According to HSE06, intrinsic part, bands filled at 300 K, PbSi (F-43m) has a spin Hall conductivity (HSE06) of -22 ħ/e S/cm and a collinear spin Hall conductivity from HSE06 with spins parallel to the spin current of 0 ħ/e S/cm.

At the HSE06, intrinsic part, bands filled at 300 K level, Bi$_4$PdTe$_3$ (R3m) shows a spin Hall conductivity (HSE06) of 334 ħ/e S/cm and a collinear spin Hall conductivity from HSE06 with spins parallel to the spin current of 100 ħ/e S/cm.

According to HSE06, intrinsic part, bands filled at 300 K, Bi$_6$PoTe$_2$ (P$\bar{3}$m1) has a spin Hall conductivity (HSE06) of 70 ħ/e S/cm and a collinear spin Hall conductivity from HSE06 with spins parallel to the spin current of 273 ħ/e S/cm.

At the HSE06, intrinsic part, bands filled at 300 K level, Bi$_4$Te (P$\bar{3}$m1) shows a spin Hall conductivity (HSE06) of 768 ħ/e S/cm and a collinear spin Hall conductivity from HSE06 with spins parallel to the spin current of 232 ħ/e S/cm.